HSE12s gives a germanium-for-tin substitution in Ca2Pt2Sn [C2/m] (1 in every 6 substituted) a density of electronic states g(E) within roughly 0.4 eV on either side of the Fermi level of 0.348 states/eV per atom.